Computed values

Compound & Symmetry & System & Functional & Result \\
\hline
HfTiAl & P63/mmc & - & TPSS & density of states within about 0.2 eV of the Fermi level 1.081 states/eV per atom \\
Rb2AuNiF6 & Fm-3m & on the lattice of Rb2AgNiF6 & TASK & net moment 0.10 μB/atom \\
FePtCuNi2 & Cm & R3m order with 40% unlike pairs & MACE-MPA-0 (machine-learned potential) & volume 12.6 Å³/atom \\
TaPd6Sb & P4/mmm & - & HSE12s & volume 15.6 Å³/atom \\